Calculated properties

Compound, Space group, System, Theory, Remark, Result
BeTe, P-3m1, -, M06-SX, doubtful, electron effective mass m* 0.39 m₀
SrHOCl, P63mc, ε_biax = +2.25% in the (11-20) plane, HSE06+BSE, -, exciton binding energy (lowest direct state) 0.825 eV; photon energy of the first optically allowed exciton resonance 5.585 eV; refractive index at λ = 589 nm from the Bethe–Salpeter equation 1.759
La3Cu2Ge4, C2/m, -, PBEsol, -, density of electronic states g(E) within roughly 0.2 eV on either side of the Fermi level 0.436 states/eV per atom
Cr2VNb2N5, P1, ordered P1 structure, r2SCAN, doubtful, formation energy from the elements -1.01 eV atom⁻¹
Rh3Zn2Bi, P-3m1, -, PET-OMAD-S (machine-learned potential), -, mean atomic volume 14.9 Å3/atom
Co5Ni3Cu2, Amm2, -, optPBE-vdW, doubtful: it includes the strain energy of another functional's geometry, formation energy from the elements 0.09 eV atom⁻¹
CdBr3, C2, -, vdW-DF2, doubtful: it relaxed to a cell whose proportions differ from the given one's by over 8%, electron effective mass m* 1.06 m₀
ikunolite (Bi4S3), -, -, HLE17, -, density of electronic states g(E) within roughly 0.2 eV on either side of the Fermi level 0.179 states/eV per atom